Simulation summary

Formula, Space group, System, Functional, Remark, Result
MoSi2, I4/mmm, "free-standing 0.82 nm diameter [110] nanowire, 18 atoms per repeat, as Mo6Si12, 300 K, current along the wire", PBEsol + non-self-consistent spin-orbit coupling on rescaled r²SCAN geometries, "not checked against measurements; functionals differ widely on its moments; its moments gain little, and may vanish with more k-points", Sharvin conductance at a Fermi-level offset of -0.2 eV 3.05 G₀; Sharvin conductance at a Fermi-level offset of -0.1 eV 4.87 G₀; Sharvin conductance at a Fermi-level offset of +0.1 eV 4.19 G₀; Sharvin conductance at a Fermi-level offset of +0.2 eV 3.18 G₀
tantalum arsenide, "I41md, tetragonal", "free-standing [110] nanowire (d = 0.8 nm), wire stoichiometry Ta7As7, 14 atoms in the 1D unit cell, temperature 300 K, axial current flow", DFT-r2SCAN, "not checked against measurements; partly reconstructed from the ideal cut; gapped, so only thermal carriers conduct and the value is very unsure", G_ball 0.664 G₀; conductance per unit cross-section in the ballistic limit 0.103 ×10¹⁵ S/m²; ballistic conductance per area normalized to the bulk value 2.35; σ/σ_bulk (same constant τ) 1.72
molybdenum phosphide, "P-6m2, hexagonal", "free-standing [2-1-10] nanowire (d = 0.83 nm), wire stoichiometry Mo6P6, 12 atoms in the 1D unit cell, temperature 300 K, axial current flow", DFT-r2SCAN, "not checked against measurements; magnetic here, unlike the bulk, perhaps spuriously; functionals differ widely on its moments", G_ball 3.49 G₀; conductance per unit cross-section in the ballistic limit 0.506 ×10¹⁵ S/m²; ballistic conductance per area normalized to the bulk value 0.844; σ/σ_bulk (same constant τ) 0.537; relative contribution of the majority spin channel to the total ballistic conductance 53 %
NiAl, Pm-3m, "free-standing 1.15 nm diameter [110] nanowire, 36 atoms per repeat, as Al18Ni18, 300 K, current along the wire", DFT-r2SCAN, "not checked against measurements; magnetic here, unlike the bulk, perhaps spuriously; functionals differ widely on its moments; its moments gain little, and may vanish with more k-points", Sharvin conductance at a Fermi-level offset of -0.2 eV 9.89 G₀; Sharvin conductance at a Fermi-level offset of -0.1 eV 11.3 G₀; Sharvin conductance at a Fermi-level offset of +0.1 eV 10.2 G₀; Sharvin conductance at a Fermi-level offset of +0.2 eV 10.4 G₀
osmium, "P63/mmc, hexagonal", "free-standing [10-10] nanowire (d = 1.16 nm), longitudinal transport at 300 K, 36 atoms per period", DFT-r2SCAN, "not checked against measurements; magnetic here, unlike the bulk, perhaps spuriously; functionals differ widely on its moments", G_ball 7.20 G₀; conductance per unit cross-section in the ballistic limit 0.523 ×10¹⁵ S/m²; ballistic conductance per area normalized to the bulk value 0.466; σ/σ_bulk (same constant τ) 0.155; relative contribution of the majority spin channel to the total ballistic conductance 59 %
Co, Fm-3m, "free-standing 0.48 nm diameter [100] nanowire, 6 atoms per repeat, 300 K, current along the wire", RPBE on rescaled PBEsol geometries, not checked against measurements, G_ball 3.08 G₀; conductance per unit cross-section in the ballistic limit 1.26 ×10¹⁵ S/m²; ballistic conductance per area normalized to the bulk value 0.768; σ/σ_bulk (same constant τ) 1.18; relative contribution of the majority spin channel to the total ballistic conductance 49 %
zirconium nitride, "Fm-3m, cubic", "free-standing [110] nanowire (d = 0.61 nm), wire stoichiometry Zr4N4, 8 atoms in the 1D unit cell, temperature 300 K, axial current flow", DFT-r2SCAN, "not checked against measurements; magnetic here, unlike the bulk, perhaps spuriously; very sensitive to the Fermi level", G_ball 1.21 G₀; conductance per unit cross-section in the ballistic limit 0.317 ×10¹⁵ S/m²; ballistic conductance per area normalized to the bulk value 0.281; σ/σ_bulk (same constant τ) 0.0911; percentage of ballistic conductance from the spin channel that dominates transport 50 %
nickel monosilicide, "Pnma, orthorhombic", "free-standing [001] nanowire (d = 1.07 nm), wire stoichiometry Ni21Si21, 42 atoms in the 1D unit cell, temperature 300 K, axial current flow", DFT-r2SCAN, not checked against measurements; partly reconstructed from the ideal cut, G_ball 4.04 G₀; conductance per unit cross-section in the ballistic limit 0.349 ×10¹⁵ S/m²; ballistic conductance per area normalized to the bulk value 0.694; σ/σ_bulk (same constant τ) 0.228
RhAl, Pm-3m, "free-standing 1.55 nm diameter [111] nanowire, 74 atoms per repeat, as Al37Rh37, 300 K, current along the wire", DFT-r2SCAN, not checked against measurements; a slightly lower magnetic state may exist; the k-mesh may miscount a channel, G_ball 8.81 G₀; conductance per unit cross-section in the ballistic limit 0.360 ×10¹⁵ S/m²; ballistic conductance per area normalized to the bulk value 0.861; σ/σ_bulk (same constant τ) 0.291
ruthenium aluminide, "Pm-3m, cubic", "free-standing [111] nanowire (d = 0.96 nm), wire stoichiometry Al14Ru14, 28 atoms in the 1D unit cell, temperature 300 K, axial current flow", PBEsol on rescaled r²SCAN geometries, not checked against measurements; functionals differ widely on its moments, G_ball 5.64 G₀; conductance per unit cross-section in the ballistic limit 0.610 ×10¹⁵ S/m²; ballistic conductance per area normalized to the bulk value 0.438; σ/σ_bulk (same constant τ) 0.178; relative contribution of the majority spin channel to the total ballistic conductance 49 %
tungsten disilicide, "I4/mmm, tetragonal", "free-standing [100] nanowire (d = 0.57 nm), wire stoichiometry W2Si4, 6 atoms in the 1D unit cell, temperature 300 K, axial current flow", DFT-r2SCAN, "not checked against measurements; partly reconstructed from the ideal cut; gapped, so only thermal carriers conduct and the value is very unsure", G_ball 0.541 G₀; conductance per unit cross-section in the ballistic limit 0.167 ×10¹⁵ S/m²; ballistic conductance per area normalized to the bulk value 1.30; σ/σ_bulk (same constant τ) 0.663
aluminum, "Fm-3m, cubic", "free-standing [111] nanowire (d = 0.45 nm), longitudinal transport at 300 K, 7 atoms per period", PBEsol on rescaled r²SCAN geometries, not checked against measurements, G_ball 2.00 G₀; conductance per unit cross-section in the ballistic limit 0.951 ×10¹⁵ S/m²; ballistic conductance per area normalized to the bulk value 0.644; σ/σ_bulk (same constant τ) 0.570
gold, "Fm-3m, cubic", "free-standing [100] nanowire (d = 0.57 nm), longitudinal transport at 300 K, 6 atoms per period", PBEsol on rescaled r²SCAN geometries, not checked against measurements; partly reconstructed from the ideal cut, Sharvin conductance at a Fermi-level offset of -0.2 eV 3.99 G₀; Sharvin conductance at a Fermi-level offset of -0.1 eV 3.26 G₀; Sharvin conductance at a Fermi-level offset of +0.1 eV 3.00 G₀; Sharvin conductance at a Fermi-level offset of +0.2 eV 3.00 G₀
tungsten, "Im-3m, cubic", "free-standing [110] nanowire (d = 0.43 nm), longitudinal transport at 300 K, 4 atoms per period", RPBE on rescaled r²SCAN geometries, not checked against measurements, G_ball 3.00 G₀; conductance per unit cross-section in the ballistic limit 1.61 ×10¹⁵ S/m²; ballistic conductance per area normalized to the bulk value 1.96; σ/σ_bulk (same constant τ) 1.36
rhodium metal, "Fm-3m, cubic", "free-standing [100] nanowire (d = 0.83 nm), longitudinal transport at 300 K, 15 atoms per period", PBEsol on rescaled r²SCAN geometries, not checked against measurements; functionals differ widely on its moments, Sharvin conductance at a Fermi-level offset of -0.2 eV 8.24 G₀; Sharvin conductance at a Fermi-level offset of -0.1 eV 8.30 G₀; Sharvin conductance at a Fermi-level offset of +0.1 eV 8.09 G₀; Sharvin conductance at a Fermi-level offset of +0.2 eV 8.51 G₀
NiSi2, Fm-3m, "free-standing 1.34 nm diameter [110] nanowire, 41 atoms per repeat, as Ni14Si27, 300 K, current along the wire", PBEsol on rescaled r²SCAN geometries, not checked against measurements, G_ball 7.87 G₀; conductance per unit cross-section in the ballistic limit 0.434 ×10¹⁵ S/m²; ballistic conductance per area normalized to the bulk value 0.744; σ/σ_bulk (same constant τ) 0.745
tantalum phosphide, "I41md, tetragonal", "free-standing [110] nanowire (d = 0.92 nm), wire stoichiometry Ta10P10, 20 atoms in the 1D unit cell, temperature 300 K, axial current flow", RPBE on rescaled r²SCAN geometries, not checked against measurements, Sharvin conductance at a Fermi-level offset of -0.2 eV 4.48 G₀; Sharvin conductance at a Fermi-level offset of -0.1 eV 4.00 G₀; Sharvin conductance at a Fermi-level offset of +0.1 eV 4.03 G₀; Sharvin conductance at a Fermi-level offset of +0.2 eV 3.17 G₀
NbAs, I41md, "free-standing 0.62 nm diameter [100] nanowire, 6 atoms per repeat, as Nb3As3, 300 K, current along the wire", PBEsol + non-self-consistent spin-orbit coupling on rescaled r²SCAN geometries, not checked against measurements, Sharvin conductance at a Fermi-level offset of -0.2 eV 4.96 G₀; Sharvin conductance at a Fermi-level offset of -0.1 eV 4.65 G₀; Sharvin conductance at a Fermi-level offset of +0.1 eV 4.96 G₀; Sharvin conductance at a Fermi-level offset of +0.2 eV 4.52 G₀
palladium silicide, "P-62m, hexagonal", "free-standing [2-1-10] nanowire (d = 0.58 nm), wire stoichiometry Pd8Si4, 12 atoms in the 1D unit cell, temperature 300 K, axial current flow", PBEsol on rescaled r²SCAN geometries, not checked against measurements; partly reconstructed from the ideal cut, Sharvin conductance at a Fermi-level offset of -0.2 eV 0.734 G₀; Sharvin conductance at a Fermi-level offset of -0.1 eV 1.64 G₀; Sharvin conductance at a Fermi-level offset of +0.1 eV 1.64 G₀; Sharvin conductance at a Fermi-level offset of +0.2 eV 1.06 G₀
CoSi, P213, "free-standing 0.65 nm diameter [100] nanowire, 14 atoms per repeat, as Co7Si7, 300 K, current along the wire", DFT-r2SCAN, "not checked against measurements; partly reconstructed from the ideal cut; magnetic here, unlike the bulk, perhaps spuriously; very sensitive to the Fermi level", G_ball 1.55 G₀; conductance per unit cross-section in the ballistic limit 0.358 ×10¹⁵ S/m²; ballistic conductance per area normalized to the bulk value 5.44; σ/σ_bulk (same constant τ) 9.90; relative contribution of the majority spin channel to the total ballistic conductance 35 %
copper dialuminide, "I4/mcm, tetragonal", "free-standing [110] nanowire (d = 1.35 nm), wire stoichiometry Al56Cu28, 84 atoms in the 1D unit cell, temperature 300 K, axial current flow", RPBE on rescaled r²SCAN geometries, not checked against measurements; the k-mesh may miscount a channel, Sharvin conductance at a Fermi-level offset of -0.2 eV 7.57 G₀; Sharvin conductance at a Fermi-level offset of -0.1 eV 7.54 G₀; Sharvin conductance at a Fermi-level offset of +0.1 eV 9.01 G₀; Sharvin conductance at a Fermi-level offset of +0.2 eV 7.63 G₀
Cu, Fm-3m, "free-standing 0.76 nm diameter [110] nanowire, 10 atoms per repeat, 300 K, current along the wire", PBEsol on rescaled r²SCAN geometries, not checked against measurements, G_ball 8.00 G₀; conductance per unit cross-section in the ballistic limit 1.38 ×10¹⁵ S/m²; ballistic conductance per area normalized to the bulk value 1.17; σ/σ_bulk (same constant τ) 1.11
Mo3Al, "Pm-3n, cubic", "free-standing [100] nanowire (d = 0.79 nm), wire stoichiometry Al4Mo12, 16 atoms in the 1D unit cell, temperature 300 K, axial current flow", PBEsol on rescaled r²SCAN geometries, not checked against measurements, G_ball 6.89 G₀; conductance per unit cross-section in the ballistic limit 1.10 ×10¹⁵ S/m²; ballistic conductance per area normalized to the bulk value 1.98; σ/σ_bulk (same constant τ) 1.52; relative contribution of the majority spin channel to the total ballistic conductance 58 %
iridium, "Fm-3m, cubic", "free-standing [100] nanowire (d = 0.65 nm), longitudinal transport at 300 K, 9 atoms per period", RPBE on rescaled r²SCAN geometries, "not checked against measurements; functionals differ widely on its moments; its moments gain little, and may vanish with more k-points", G_ball 3.51 G₀; conductance per unit cross-section in the ballistic limit 0.799 ×10¹⁵ S/m²; ballistic conductance per area normalized to the bulk value 0.398; σ/σ_bulk (same constant τ) 0.141; relative contribution of the majority spin channel to the total ballistic conductance 48 %
titanium nitride, "Fm-3m, cubic", "free-standing [100] nanowire (d = 0.48 nm), wire stoichiometry Ti4N4, 8 atoms in the 1D unit cell, temperature 300 K, axial current flow", RPBE on rescaled r²SCAN geometries, not checked against measurements, G_ball 3.00 G₀; conductance per unit cross-section in the ballistic limit 1.27 ×10¹⁵ S/m²; ballistic conductance per area normalized to the bulk value 1.16; σ/σ_bulk (same constant τ) 0.989
niobium phosphide, "I41md, tetragonal", "free-standing [110] nanowire (d = 0.78 nm), wire stoichiometry Nb7P7, 14 atoms in the 1D unit cell, temperature 300 K, axial current flow", PBEsol on rescaled r²SCAN geometries, not checked against measurements, G_ball 3.46 G₀; conductance per unit cross-section in the ballistic limit 0.574 ×10¹⁵ S/m²; ballistic conductance per area normalized to the bulk value 7.98; σ/σ_bulk (same constant τ) 5.92; relative contribution of the majority spin channel to the total ballistic conductance 35 %
PtAl, "P213, cubic", "free-standing [100] nanowire (d = 0.87 nm), wire stoichiometry Al10Pt10, 20 atoms in the 1D unit cell, temperature 300 K, axial current flow", DFT-r2SCAN, not checked against measurements, G_ball 2.27 G₀; conductance per unit cross-section in the ballistic limit 0.296 ×10¹⁵ S/m²; ballistic conductance per area normalized to the bulk value 1.46; σ/σ_bulk (same constant τ) 0.821
CoSi2, Fm-3m, "free-standing 1.04 nm diameter [100] nanowire, 36 atoms per repeat, as Co12Si24, 300 K, current along the wire", DFT-r2SCAN, "not checked against measurements; magnetic here, unlike the bulk, perhaps spuriously", G_ball 3.32 G₀; conductance per unit cross-section in the ballistic limit 0.304 ×10¹⁵ S/m²; ballistic conductance per area normalized to the bulk value 0.383; σ/σ_bulk (same constant τ) 0.217; relative contribution of the majority spin channel to the total ballistic conductance 49 %
Pt, Fm-3m, "free-standing 1.26 nm diameter [110] nanowire, 23 atoms per repeat, 300 K, current along the wire", RPBE on rescaled PBEsol geometries, not checked against measurements, G_ball 22.1 G₀; conductance per unit cross-section in the ballistic limit 1.32 ×10¹⁵ S/m²; ballistic conductance per area normalized to the bulk value 0.657; σ/σ_bulk (same constant τ) 0.509
Al3Sc, Pm-3m, "free-standing 0.65 nm diameter [100] nanowire, 8 atoms per repeat, as Al6Sc2, 300 K, current along the wire", DFT-r2SCAN, not checked against measurements; another spin state competes, G_ball 3.84 G₀; conductance per unit cross-section in the ballistic limit 0.890 ×10¹⁵ S/m²; ballistic conductance per area normalized to the bulk value 1.53; σ/σ_bulk (same constant τ) 0.805
niobium, "Im-3m, cubic", "free-standing [111] nanowire (d = 1.97 nm), longitudinal transport at 300 K, 48 atoms per period", PBEsol on rescaled r²SCAN geometries, not checked against measurements; the k-mesh may miscount a channel, Sharvin conductance at a Fermi-level offset of -0.2 eV 31.4 G₀; Sharvin conductance at a Fermi-level offset of -0.1 eV 34.3 G₀; Sharvin conductance at a Fermi-level offset of +0.1 eV 32.8 G₀; Sharvin conductance at a Fermi-level offset of +0.2 eV 33.8 G₀
IrAl, "Pm-3m, cubic", "free-standing [110] nanowire (d = 1.84 nm), wire stoichiometry Al42Ir42, 84 atoms in the 1D unit cell, temperature 300 K, axial current flow", PBEsol on rescaled r²SCAN geometries, not checked against measurements; the k-mesh may miscount a channel, Sharvin conductance at a Fermi-level offset of -0.2 eV 12.1 G₀; Sharvin conductance at a Fermi-level offset of -0.1 eV 12.2 G₀; Sharvin conductance at a Fermi-level offset of +0.1 eV 12.5 G₀; Sharvin conductance at a Fermi-level offset of +0.2 eV 12.9 G₀